{"formula": "an intermediate of the gas-phase ligand exchange GaF3 + Al(CH3)2Cl → GaClF2 + Al(CH3)2F", "case": "singlet, with both the old and the new bonds", "xc": "ωB97X-D3(BJ)", "distance between the Al and F atoms that become bonded in the reaction [Å]": 1.82, "Mayer bond order of the new Al–F bond made by the reaction": 0.59}
{"formula": "the gas-phase protolysis TaF5 + CH3CH(CH3)OH → Ta(CH3CH(CH3)O)F4 + HF", "xc": "transition-state theory with Eckart tunneling on r2SCAN-D4//ωB97X-D3(BJ)", "remark": "the same calculation in ωB97M-V missed its lab check on rates; overstated, as the saddle lies below the reactants", "log₁₀ of the second-order rate constant (cm³ molecule⁻¹ s⁻¹) in the infinite-pressure limit at 100 °C": -12.5, "log₁₀ of the second-order rate constant (cm³ molecule⁻¹ s⁻¹) in the infinite-pressure limit at 200 °C": -13.0, "log₁₀ of the second-order rate constant (cm³ molecule⁻¹ s⁻¹) in the infinite-pressure limit at 300 °C": -13.3, "log₁₀ of the second-order rate constant (cm³ molecule⁻¹ s⁻¹) in the infinite-pressure limit at 400 °C": -13.6}
{"formula": "tetragonal Sc₂Ir₅SiB₂", "sg": "P4/mbm", "case": "cell and coordinates from the r²SCAN meta-GGA", "xc": "GGA-PBEsol", "ballistic conductance per unit area across the (001) plane [×10¹⁵ S/m²]": 0.567, "ballistic conductance per unit area across the (100) plane [×10¹⁵ S/m²]": 0.171, "ballistic conductance per unit area across the (110) plane [×10¹⁵ S/m²]": 0.171, "ballistic conductance per unit area across the (101) plane [×10¹⁵ S/m²]": 0.537, "ballistic conductance per unit area across the (111) plane [×10¹⁵ S/m²]": 0.512}
{"formula": "α-Si3N4", "sg": "P31c", "case": "interstitial Pd", "xc": "G₀W₀@r2SCAN + r2SCAN relaxation energies", "remark": "a lower state may be missing; less sure for a partly filled d or f shell; a charge may not be stable; an unsure finite-size correction; the carriers may be the host's own; the host's gap may be too narrow; not converged with the cell's size; not checked against measurements", "E(-2/-4) - E_VBM [eV]": 6.47}
{"formula": "substitutional W on Ni sites at the Σ3 (112)[11̄0] STGB in CsCl-structured NiAl", "case": "2.49 solute atoms/nm²", "xc": "PBEsol + Landauer transport", "remark": "the same calculation in r2SCAN missed its lab check on pure metals' clean boundaries; may not be converged", "segregation-induced change in GB specific resistance [fΩ m²]": 0.442, "resistance-area product [fΩ m²]": 0.722, "mean electron reflection probability [%]": 43.1, "Landauer conductance divided by cross-sectional area [×10¹⁵ S/m²]": 0.5972}
{"formula": "amorphous indium gallium zinc oxide with an atomic ratio of In:Ga:Zn = 1:2:1", "case": "hydroxyl's H at an O vacancy holding two H (charge +2)", "xc": "r²SCAN", "remark": "such values missed their lab check, which had only other elements; a learned potential made the glass; some sites include a lasting rearrangement of the glass", "magnitude of the ²H NQCC C_Q, 4-site average [MHz]": 0.229, "unsigned quadrupolar coupling C_Q of the ²H nucleus, lowest value among 4 sites [MHz]": 0.137, "²H nuclear quadrupole coupling constant C_Q (absolute value, maximum over 4 sites) [MHz]": 0.306, "1σ scatter of absolute ²H C_Q values over 4 sites [MHz]": 0.079}
{"formula": "gaseous Ru(CO)3(thf)", "case": "name: tricarbonyl(tetrahydrofuran)ruthenium", "xc": "ωB97X-D3(BJ)", "minimum center–ligand bond length r(Ru–C) [Å]": 1.839, "longest centre–ligand distance r_max(Ru–C) [Å]": 1.907, "distance between the central Ru atom and a coordinating O atom [Å]": 2.159, "smallest C–Ru–C bond angle [deg]": 89, "maximum C-Ru-C angle [deg]": 139, "minimum C-Ru-O angle [deg]": 94}
{"formula": "CH₃CHCH* on Ru(101̄1)", "xc": "RPBE//rev-vdW-DF2", "remark": "the same calculation in rev-vdW-DF2 missed its lab check", "ΔEf [CH₄(g)/H₂(g) reference] [eV]": 2.62}
{"formula": "rhombohedral Y₄Rh₉Si₅", "sg": "R3̄m", "case": "cell and coordinates from the r²SCAN meta-GGA", "xc": "r2SCAN + spin-orbit coupling + Boltzmann transport with a constant relaxation time", "remark": "the same calculation in r2SCAN missed its lab check on Hall coefficients for a constant mean free path; so anisotropic that a polycrystal's value can lie far from the mean", "ordinary Hall coefficient R0 at 295 K in a weak field parallel to a (negative for electron-like carriers) [×10⁻¹⁰ m³/C]": 4.32, "low-field ordinary RH (295 K, H ∥ c) [×10⁻¹⁰ m³/C]": 8.50, "ordinary ⟨RH⟩ (295 K, B → 0, orientation average) [×10⁻¹⁰ m³/C]": 5.71}
{"formula": "orthorhombic hafnium disilicide", "sg": "Cmcm", "case": "off-center Hf on the Si site, Si (4c), 1NN: Si, 2.39 Å", "xc": "RPBE + defect scattering theory", "remark": "not checked against measurements", "Δρ0,avg/c in the dilute limit [μΩ cm per at.%]": 29.6}
{"formula": "In₂O₃:La (Ia-3, [La] = 9.5×10²⁰ cm⁻³, 3.12% of In sites)", "case": "dopants: neutral and periodic, site neighbors: 6 O, lattice: undoped r2SCAN, site symmetry: 2, SOC: off", "xc": "LAK on r2SCAN geometries", "remark": "not checked against measurements; another form is close in energy, and other methods may prefer it", "dopant-induced VB edge shift (host-core reference) [eV]": -0.021, "Bloch character retained by the valence band edge [%]": 96, "La character of the VBM [%]": 1.6, "doping-induced conduction band edge shift (aligned at the host cores) [eV]": 0.115, "retained spectral weight at the conduction band minimum (CBM) [%]": 94, "fraction of the conduction band edge state on lanthanum [%]": 0.3}
{"formula": "W(NtBu)2(NMe2)2 adsorbed on bare α-Al2O3(0001)", "case": "molecularly adsorbed at 0.73 per nm²", "xc": "RPBE-D3//r2SCAN+rVV10", "remark": "not checked against measurements", "adsorption energy E_ads (negative = exothermic) [eV]": -3.41}
{"formula": "amorphous SiO2 with 4.1 OH per nm²", "case": "reaction O-[C3H9Si]* + ZrCl4 → O-ZrCl3* + [C3H9Si]Cl at a full inhibitor layer of (dimethylamino)trimethylsilane (bound by SiMe3(NMe2) + H* → SiC3H9* + C2H7N; 2.8 per nm²), 1.45 nm² cell, gas at 10 Pa", "xc": "transition-state theory on ωB97M-V//r2SCAN+rVV10", "remark": "not checked against measurements; one patch of a glass that a learned potential made; the slab has a lower form; with estimated vibrations", "log10 of net reaction events per site per second at 150 °C, disregarding competing reactions": -12.4, "log10 of net reaction events per site per second at 250 °C, disregarding competing reactions": -10.3, "log10 of net reaction events per site per second at 350 °C, disregarding competing reactions": -8.8}
{"formula": "Pt (111), bare", "case": "reaction Mo(NMe2)4 → C8H23MoN4* + H* (by C-H scission; Mo(NMe2)4 = tetrakis(dimethylamido)molybdenum), lateral cell area: 1.07 nm²", "xc": "r2SCAN+rVV10", "remark": "this method missed its lab check on barriers", "activation energy from the adsorbed state [eV]": 0.86}
{"formula": "bare NiSi(010), in the setting Pnma, whose b is the shortest axis", "case": "surface Si atom (bonded to 4 Ni and Si, and to Cl of the adsorbate; 0.1 Å above the adsorbate-free surface's top heavy atom) beside adsorbed atomic Cl, coverage 0.89 per nm²", "xc": "r2SCAN on r2SCAN+rVV10 geometries", "remark": "the thin slab distorts; the surface is metastable, as it has a lower form", "initial-state Bader charge of Si (no core hole) [e]": 0.88, "net Bader charge of the core-ionized silicon atom, core-hole charge included [e]": 0.10}
{"formula": "Cl₂ on a Si(100)-(2×1) slab whose dimers each hold one NH₂ and one H, with all NH₂ on the same side of the row", "case": "coverage 0.85 per nm², reacted: split into Cl (on Si) and Cl (unbound), 1 Cl-Cl bond opened", "xc": "RPBE-D3//r2SCAN+rVV10", "remark": "not checked against measurements; other products may be lower", "reactive adsorption energy from the gas (negative if exothermic) [eV]": -3.59}
{"formula": "zinc-blende Ge₀.₅Si₀.₅", "case": "iron in an interstitial position, 1×10²⁰ neutral defects per cm³, each with 2 unpaired electrons, host modeled as ordered", "xc": "HSE06 (partly with r2SCAN force constants) + T-matrix and Boltzmann transport", "remark": "the same calculation in r2SCAN missed its lab check; leaves out scattering by the defect's spin or reorientation; from a small supercell, whose images affect the defect strongly; the real, disordered material conducts heat much less well", "lattice contribution to the thermal conductivity at 200 K [W m⁻¹ K⁻¹]": 106, "lattice contribution to the thermal conductivity at 400 K [W m⁻¹ K⁻¹]": 59.6, "lattice contribution to the thermal conductivity at 600 K [W m⁻¹ K⁻¹]": 43.2}
{"formula": "fcc-Rh(111)/hcp-Ru(0001)/fcc-Rh(111) with a 2-atomic-layer Ru film", "case": "ordered from bottom to top, strained by ≤ 0.4%, parallel close-packed rows, top and bottom leads aligned", "xc": "r2SCAN + Landauer transport", "remark": "this method missed its lab check on sharp joins of pure metals; an idealized interface; it has moments that may be an artifact", "resistance-area product [fΩ m²]": 0.335, "mean electron reflection probability [%]": 42.6, "Landauer conductance divided by cross-sectional area [×10¹⁵ S/m²]": 1.269}
{"formula": "HfZrO4", "sg": "Pc", "case": "N on O's site, polar orthorhombic phase, Hf and Zr in alternate (001) planes, charge +2, spin 1/2, on the O site with 2 Hf and 1 Zr at a mean 2.11 Å, about C1 symmetry, nucleus: O with 1 N at 1.38 Å, 2 Hf at 2.21 to 2.29 Å and 1 Zr at 2.45 Å, 1.38 Å from the atom with the most spin", "xc": "PBEsol on HSE06 geometries", "¹⁷O Fermi contact term [MHz]": -5.07, "anisotropic ¹⁷O hyperfine coupling constant b (A∥ = a + 2b) [MHz]": -25.8, "e²qQ/h for ¹⁷O [MHz]": -10.3, "spin density integrated over the atom's Voronoi cell [electrons]": 0.152}
{"formula": "gaseous GeH2(py)⁺", "case": "doublet, cation of: dihydrido(pyridine)germanium", "xc": "ωB97X-D3(BJ)", "distance between the central Ge atom and a coordinating H atom [Å]": 1.536, "r(Ge-N) [Å]": 1.958, "H–Ge–H angle [deg]": 117, "angle H-Ge-N [deg]": 102}
{"formula": "4H-SiC", "sg": "P63mc", "case": "B on C's site next to B on Si's site, in its lowest form at each charge", "xc": "DD-r2SCAN", "remark": "the pair may not be bound; not checked against measurements", "relaxation volume in charge state -2 with the Fermi level at the valence band maximum [Å3]": -0.5, "V_rel (q = -2, EF = CBM) [Å3]": -1.5, "strain derivative of the defect formation energy, dE_f/dε, for biaxial tension in the (001) plane, q = -2, EF at the VBM [meV/%]": 80, "strain sensitivity of the defect formation energy under [100] uniaxial tensile stress, signed minimum over orientations (q = -2, Fermi level at VBM) [meV/%]": 31, "upper limit over orientations of the formation energy vs. tensile strain slope, uniaxial stress along [100], charge -2, Fermi energy at the valence band edge [meV/%]": 35}
{"formula": "hydroxylated monoclinic ZrO₂(1̄11) with 4.5 bridging OH nm⁻²", "case": "reaction EtOH → OEt* + H* (by O-H scission; EtOH = ethanol), 1.33 nm² surface unit cell, gas-phase pressure of 10 Pa", "xc": "transition-state theory on HSE06-D3(BJ)//r2SCAN+rVV10", "remark": "r2SCAN+rVV10 missed its lab check on sticking probabilities; a lower path may exist; includes a rearrangement of the surface; with estimated vibrations", "decadic logarithm of the rate coefficient in s⁻¹ for reaction out of the adsorbed state at 250 °C": 9.0}
{"formula": "homogeneous gas reaction in which Pt(CH₃)₂ oxidatively adds HI to afford PtH(CH₃)₂I", "xc": "collision theory for hard spheres 5 Å across", "remark": "not checked against measurements; no saddle was found, and the real rate may be far lower; may be far slower at low pressure", "common logarithm of an upper bound on the second-order rate coefficient in cm³ molecule⁻¹ s⁻¹ at 100 °C in the infinite-pressure limit": -9.6, "common logarithm of an upper bound on the second-order rate coefficient in cm³ molecule⁻¹ s⁻¹ at 200 °C in the infinite-pressure limit": -9.6, "common logarithm of an upper bound on the second-order rate coefficient in cm³ molecule⁻¹ s⁻¹ at 300 °C in the infinite-pressure limit": -9.5, "common logarithm of an upper bound on the second-order rate coefficient in cm³ molecule⁻¹ s⁻¹ at 400 °C in the infinite-pressure limit": -9.5}
{"formula": "gaseous In(O)Me⁺", "case": "doublet, cation of: methyloxoindium", "xc": "ωB97X-D3(BJ)", "In Hirshfeld charge [e]": 1.06, "O Hirshfeld charge [e]": -0.18, "q_Hirshfeld(CH₃) [e]": 0.11, "Hirshfeld spin population on the In atom": 0.05, "Hirshfeld spin population on the O atom": 0.97, "net Hirshfeld spin population (α − β) on Me": -0.02}
{"formula": "N vacancy near the interface of Si₃N₄ on the polar faces of GaN", "case": "interface 1, GaN (0001) (Ga face)/amorphous Si₃N₄, d = 1.5 Å into the Si₃N₄, site bonded to 1 Ga + 2 Si atoms", "xc": "HSE06", "remark": "one site in one model; the defect moves or rebonds away from this site", "total spin magnetic moment (q = -1) [μ_B]": 0.00, "minimum Si–Si distance across the vacancy (q = -1) [Å]": 2.42}
{"formula": "low-density non-crystalline InGaZnO₄ (mass density 5.24 g/cm³)", "case": "O atom (of a hydroxyl; neighbours In at 2.12 Å (which has 5 O), In at 2.19 Å (6 O); H at 0.969 Å; 0.97 Å from the defect) at an O vacancy holding two H (charge +2; as one H on metal and a hydroxyl; the missing O was bonded to 2 In and 1 Ga; nearest metals Ga at 1.8 Å, In at 2.3 Å, In at 2.4 Å, Ga at 3.2 Å and In at 3.4 Å)", "xc": "r2SCAN ΔSCF", "remark": "a learned potential made the glass; without the cell's charged background, about 0.2 eV higher per unit of positive charge", "O 1s chemical shift in binding energy, referenced to the average of all O sites in the defect-free film [eV]": 1.65}
{"formula": "Cu interstitial in a-LaAlO₃", "case": "q = +1, midgap Fermi level, mean over the most stable site in each supercell", "xc": "PBEsol on r2SCAN geometries", "remark": "not checked against measurements; a learned potential made the glass", "formation energy in the Cu-rich limit (bulk Cu reference) [eV]": 0.93, "solution energy relative to a free Cu atom [eV]": -3.15}
{"formula": "single F-for-O substitution in an amorphous oxide with cation composition In:Ga:Zn = 2:1:3", "case": "O site, d(O–In) = 2.10, 2.10, 2.26 Å and d(O–Zn) = 2.17 Å in the defect-free cell", "xc": "r²SCAN", "remark": "a learned potential made the glass; not checked against measurements; one site in one model", "energy change on filling the oxygen vacancy from ½F₂ (charge 0 before and +1 after, Fermi level at the conduction band edge, negative if favourable) [eV]": -5.43, "energy change on filling the oxygen vacancy from ½F₂ (charge +2 before and +1 after, Fermi level at the conduction band edge, negative if favourable) [eV]": -4.22}
{"formula": "missing O atom with N added, near the boundary of amorphous HfO₂ on amorphous InGa₃Zn₂O₈", "case": "within non-crystalline HfO₂, 0.2 Å from interface no. 1", "xc": "HSE06", "remark": "one site in one model; a metastable level; the glass itself may hold the carrier; includes a wider rearrangement of the stack; this method missed its lab check", "thermodynamic charge-state transition energy (0/-1) measured from the valence band top of amorphous InGa₃Zn₂O₈ [eV]": 2.17}
{"formula": "initial complex formed between TiBr₄ and N₂H₄ in the gas phase before protolytic cleavage to Ti(NH₂NH)Br₃ and HBr", "case": "spin-zero state", "xc": "ωB97X-D3(BJ)", "entropy with respect to the infinitely separated reactants (298 K, 1 bar) [J/(mol K)]": -168.1, "overall charge on the first reactant's atoms by Hirshfeld (stockholder) partitioning [e]": -0.43}
{"formula": "SiH₃SiH adsorbate on NbSi₂(101̄2), Si-terminated", "xc": "rev-vdW-DF2", "remark": "this method missed its lab check", "ΔEf [SiH₄(g)/H₂(g) reference] [eV]": -1.33}
{"formula": "cubic iridium", "sg": "Fm3̄m", "case": "[010]-oriented step edge on the (100) face, stepped (701) face without reconstruction, monolayer steps, 13.4 Å terrace width, 11-coordinate Ir atom counting bonds up to 3.25 Å", "xc": "GGA-PBEsol", "atomic shift from the bulk-truncated position perpendicular to the vicinal plane (positive toward the vacuum) [Å]": 0.03, "average change from bulk in the lengths of bonds to neighboring atoms [%]": -0.8, "centre of gravity of the occupied d states referenced to the Fermi energy [eV]": -3.73}